Calculated properties

| Compound | Space group | Case | Method | Remark | Result |
|---|---|---|---|---|---|
| rock-salt BeO | - | stress-free, space group Fm-3m, pseudocubic axes a ≤ b ≤ c, single domain at 0 K and fixed strain | LDA | not checked against measurements; the rock-salt cell is probably only metastable; the soft mode is very sensitive to the pseudopotentials | dielectric constant along c between fields of ±1 MV/cm 167; field-induced polarization at 1 MV/cm along the c axis 14.72 μC/cm²; stored energy density ∫E dP from 0 to 1 MV/cm along c 6.34 J/cm³ |
| aqueous-phase rupture of the Hf–N linkage in Hf(OH)3-NHHf(OH)3, a molecular model of surface-oxidised hafnium nitride, by H2O2 whose O–O bond stays unbroken | - | 3 added explicit waters, c(etchant) = 1 mol/L, via initial addition of the new group to the metal | LC-ωPBE-D3(BJ)/SMD//B3LYP-D4 | this method missed its lab check; the change with temperature is unreliable; the metal has fewer neighbors than in many solids, so may react far more easily than its film; the metal may hold too few waters; ωB97M-V's barriers on metals are below measured ones; forms with a further bridge, which can be much lower, were left out | log10 of the Eyring rate constant per bond (s⁻¹) at 80 °C and 1 M etchant 3.5 |
| InGaZnO4 (amorphous) | - | O atom (bonded to 2 In, 1 Ga and 1 Zn; 3.57 Å from the defect) at an O vacancy (charge 0; the missing O was bonded to 3 In and 1 Ga; nearest metals In at 1.8 Å, In at 2.0 Å, In at 2.2 Å, Ga at 2.4 Å and Ga at 3.3 Å) | LAK on r2SCAN geometries | such values missed their lab check; a learned potential made the glass | ¹⁷O quadrupolar coupling constant C_Q -2.93 MHz |
| adsorbate-free TiN(100) paired with non-crystalline Al2O3 bearing 7.2 OH per square nanometre | - | initial uptake of bis(tert-butylimido)bis(dimethylamido)molybdenum after the inhibitor butanal (100 Pa; a full layer wherever it stays), precursor pressure at the surface 10 Pa | transition-state theory on rev-vdW-DF2//r2SCAN+rVV10 (no better than guessing on published processes) | this method missed its lab check on sticking probabilities; first steps on ideal surfaces, not a film's selectivity; one patch of a glass that a learned potential made; the limits are for a further step that takes 1 s or no time; the slab has a lower form; this approach missed its lab check on selectivity; uptake on Al2O3 is rough; uptake on TiN(100) is rough | lower limit of log10(uptake rate on TiN(100) / uptake rate on Al2O3) at 250 °C -52.6; lower limit of log10(uptake rate on TiN(100) / uptake rate on Al2O3) at 350 °C -44.4; log10(r_TiN(100)/r_Al2O3) upper bound (250 °C) -51.3; log10(r_TiN(100)/r_Al2O3) upper bound (350 °C) -43.3 |
| Zr5Sn4 | #193 | r2SCAN lattice parameters and atomic positions | r2SCAN | - | mean Fermi velocity v_F 3.94 ×10⁵ m/s |
| amorphous gallium-zinc oxide (2:1 Ga:Zn) | - | Ga atom (neighbours O at 1.85, 1.85 and 1.95 Å; nearest metal Ga at 3.12 Å; 1.79 Å from the defect) with the most spin in its sphere at an O vacancy (charge +1; the missing O was bonded to 2 Ga and 1 Zn; nearest metals Ga at 1.8 Å, Zn at 2.4 Å, Ga at 3.0 Å, Ga at 3.1 Å and Ga at 3.2 Å) | HSE06 on r2SCAN geometries | not checked against measurements; a learned potential made the glass; this method's Ga and In couplings were 30 to 70% too small in two measured radicals; the isotropic part lacks core polarization; this form is never the stable one in HSE06 | a_iso for ⁶⁹Ga 3450 MHz; principal value of A(⁶⁹Ga) with the smallest magnitude 3365 MHz; intermediate-magnitude principal component of the gallium-69 hyperfine interaction 3366 MHz; principal value of A(⁶⁹Ga) with the largest magnitude 3618 MHz |
| Pd3Pb2As | #36 | r2SCAN-relaxed structure, c < b < a | r2SCAN+SOC | - | areal ballistic conductance for transport normal to the (001) plane 0.302 ×10¹⁵ S/m²; areal ballistic conductance for transport normal to the (100) plane 0.261 ×10¹⁵ S/m²; areal ballistic conductance for transport normal to the (010) plane 0.294 ×10¹⁵ S/m²; areal ballistic conductance for transport normal to the (110) plane 0.299 ×10¹⁵ S/m²; areal ballistic conductance for transport normal to the (101) plane 0.293 ×10¹⁵ S/m²; areal ballistic conductance for transport normal to the (011) plane 0.308 ×10¹⁵ S/m² |
| surface-bound CCHCHCHCHC on silicon-terminated C54-TiSi2(111) | - | - | r2SCAN+rVV10//rev-vdW-DF2 | the same calculation in rev-vdW-DF2 missed its lab check | reaction energy of formation from gaseous CH4 and gaseous H2 8.24 eV |
| Y,Ce-codoped polar orthorhombic (Pca2_1) Hf0.5Zr0.5O2 with Y on 6.25% and Ce on 3.12% of the cation sites and compensating vacancies on 1.56% of the O sites | - | 0 GPa, Zr15Hf14Y2CeO63 quasirandom supercell, single configuration | PBEsol | - | mean static relative permittivity at constant strain 25.1; ε_11^S (static, a = long axis) 21.9; ε_22^S (static) 26.6; static relative permittivity ε_r along the polar c-axis at constant strain 26.7 |
| cyclic CH2CH2CH2CH2CH2CH2CH2CH2 adsorbed on the Rh(211) surface | - | - | detailed balance with unit sticking on rev-vdW-DF2 | this method missed its lab check on binding energies | desorption rate constant at 200 °C, log10(k/s⁻¹) 6.2; desorption rate constant at 300 °C, log10(k/s⁻¹) 8.0; desorption rate constant at 400 °C, log10(k/s⁻¹) 9.2 |
| O-site N in amorphous In-Zn mixed oxide ([In]:[Zn] = 1:2) | - | O site with O–Zn bonds of 1.86, 1.90 and 1.90 Å before defect formation, ε_F at the CBM, μ = ½E(N2) and ½E(O2) | HISS | a learned potential made the glass; not checked against measurements, and a related check on crystals missed; a single hole may be bound too weakly; one site in one model | defect formation energy, q = 0 4.59 eV |
| aqueous Si-Si bond oxidation reaction Si(SiH3)2(OH)-SiH3 + Br2 (cluster model of silicon) | - | single-step oxidation in 1 M etchant, 3 extra water molecules treated explicitly | ωB97M-V/C-PCM//B3LYP-D4 | this method missed its lab check; a structure keeps a stray imaginary mode | G(reactant complex) − G(separated reactants) at 25 °C 24.0 kJ mol⁻¹ |
| 3C-SiC | - | Se_C defect, lowest-energy configuration for each charge state | HSE06 | not checked against measurements | triply degenerate eigenvalue of the elastic dipole tensor (q = +2, E_F = E_v, > 0 for dilatation of the crystal) 19.2 eV |
| gas-phase reaction HfCl2(NMe2)2 → HfCl(NMe2)2 + Cl | - | - | r2SCAN-D4//PBE0-D3(BJ) | not checked against measurements | bond dissociation energy at 298 K (as an enthalpy) 526.1 kJ mol⁻¹ |
| bare Pt(111) surface | - | reaction Ru(dmbd)(CO)3 → Ru(dmbd)(CO)2* + CO* (dissociative adsorption; dmbd = 2,3-dimethylbutadiene), in-plane supercell area 1.07 nm² | r2SCAN+rVV10 | its electronic state is in doubt | zero-point correction to E_a from the adsorbed state -0.02 eV; zero-point energy correction to the transition-state energy relative to the separated reactants -0.03 eV; ZPE contribution to the adsorption energy of the precursor state before reaction -0.02 eV; ZPE contribution to the overall reaction energy, from the separated reactants to the product -0.03 eV |
| reaction RuOCl2(g) + e⁻ → RuCl2⁺(g) + O(g) + 2e⁻ | - | - | PBE0-D3(BJ)//ωB97X-D3(BJ) | not checked against measurements; a ground state's spin is unsure | 0 K thermochemical limit for the reaction 13.70 eV |
| amorphous Si3N4 film surface with NH2 and NH site densities of 4.3 and 4.3 nm⁻², respectively | - | MoCl5 adsorbed on a full inhibitor layer of butylamine (bound by BuNH2 → C4H11N*; 1.7 per nm²), in-plane cell area 1.16 nm² | transition-state theory on r2SCAN+rVV10 | not checked against measurements; one patch of a glass that a learned potential made; the slab has a lower form; with estimated vibrations | Arrhenius activation energy for molecular desorption (400 °C) 2.41 eV; log10 of the desorption prefactor of the molecularly adsorbed species in s⁻¹ at 400 °C 19.1; log10 of the first-order rate constant for molecular desorption in s⁻¹ at 250 °C -4.2; log10 of the first-order rate constant for molecular desorption in s⁻¹ at 400 °C 1.0; log10 of the first-order rate constant for molecular desorption in s⁻¹ at 550 °C 4.3 |
| gaseous Sc(OH)2 | - | name: dihydroxoscandium | PBE0-D3(BJ)//ωB97X-D3(BJ) | not checked against measurements | vertical ionization energy 6.13 eV; ionization energy (adiabatic) 5.99 eV; vertical electron affinity EA_v 0.50 eV; electron affinity (adiabatic) 0.55 eV; anion vertical detachment energy 0.54 eV |
| gaseous Sn2Cl4 in the saturated vapor over solid SnCl2 | - | chain structure, space group Pnma, 4 formula units per primitive cell | r2SCAN-D4//rev-vdW-DF2 | the same calculation in rev-vdW-DF2 missed its lab check on differences between like compounds; melting and decomposition are ignored; the crystal's vibrations may need more k-points | mole fraction at T(P_vap = 1 Torr) 0.54 |
| bare Mo(110) | - | reaction toluidine → C7H8N* + H* (by N-H scission; toluidine = p-toluidine), 1.12 nm² cell, gas at 10 Pa | transition-state theory on r2SCAN+rVV10 | this method missed its lab check on sticking probabilities; assumes that the H is carried off; with estimated vibrations | log10 of the net rate per site in s⁻¹ at 150 °C, for this reaction in the absence of competing ones 3.4; log10 of the net rate per site in s⁻¹ at 250 °C, for this reaction in the absence of competing ones 4.3; log10 of the net rate per site in s⁻¹ at 350 °C, for this reaction in the absence of competing ones 4.3; log10 of the net rate per site in s⁻¹ at 450 °C, for this reaction in the absence of competing ones 4.3 |
| inward diffusion of N at the Ni/Si-terminated NiSi(111) surface | - | axes b < a < c, the most weakly bound atom of an adsorbed layer of 5.2 N atoms/nm² (4 per cell), with the others left on the surface, from its most stable site on the surface to that up to 2.15 Å deep | RPBE on rescaled rev-vdW-DF2 geometries | not checked against measurements; the layer reconstructs the surface, and other reconstructions may be lower | zero-point-exclusive overall barrier height 1.96 eV |
| clean (100) surface of TiN | - | reaction [C4H7O]* + Mo(PhEt)2 → [C4H7O]Mo(PhEt)* + PhEt (Mo(PhEt)2 = bis(ethylbenzene)molybdenum) at a full inhibitor layer of butanal (bound by butanal → C4H7O* + ½ H2; 5.6 per nm²), less one molecule per cell,, in-plane cell area 1.78 nm² | optB88-vdW//r2SCAN+rVV10 | not checked against measurements; from a constrained structure, not a true saddle; the true top may be higher | saddle-point energy relative to the isolated reactants 0.32 eV; energy barrier with respect to the adsorbed state 1.47 eV |
| α-cristobalite SiO2(101) with a single-silanol density of 4.9 nm⁻² | - | band of the antisymmetric C-H stretch of CH3 bonded to N (the lower in wavenumber of 2 such; 2 modes per cell) at the reacting site after the step O-H* + SiMe2(NMe2)2 → O-SiMe(NMe2)2* + CH4, 1.6 nm² per periodic cell | r2SCAN+rVV10 | such values missed their lab check in r2SCAN+rVV10; the product may have lower forms | harmonic wave number of the lowest-energy mode in the band 2993 1/cm; highest harmonic frequency in the band 3010 1/cm |
| SiHCH3 adsorbed on Si-terminated NiSi2(111) | - | - | optB88-vdW//rev-vdW-DF2 | the same calculation in rev-vdW-DF2 missed its lab check | E_f [CH4(g)/SiH4(g)/H2(g) reference] -0.08 eV |